Simulation summary

formula & space group & system & functional & titanium–oxygen distance for the 3 closest oxygen neighbors [Å] & Ti–O bond-stretching stiffness for each of the 3 O atoms closest to Ti [eV/Å²] & Ti–O distance (4th to 6th nearest O atoms) [Å] & Ti–O stretching force constant for the 4th to 6th nearest O atoms [eV/Å²] \\
\hline
α-Ga2O3 & R-3c & Ti on Ga's site, charge +1 & DFT (PBEsol) & 1.88 & 9.5 & 2.08 & 2.0 \\